DFT results

crystal; functional; remark; decadic logarithm of the forward rate coefficient in s⁻¹ at 200 °C; decadic logarithm of the forward rate coefficient in s⁻¹ at 300 °C; decadic logarithm of the forward rate coefficient in s⁻¹ at 400 °C
the reaction SiI* → I* + Si* on Si/Ti-terminated C54-TiSi2(131) (axes a < b < c); harmonic transition-state theory on r²SCAN+rVV10//rev-vdW-DF2; "the same calculation in rev-vdW-DF2 missed its lab check on barriers; the surface itself rearranges"; 7.5; 8.4; 9.1